Calculations on B2NAs in P-4m2 with r²SCAN yield a V/N of 9.6 Å³/atom.
Calculations on Zr3Al3C5 in P63/mmc (on the lattice of Ti3Al3C5) with r²SCAN yield a DOS within ~0.4 eV of EF of 0.077 states/eV per atom.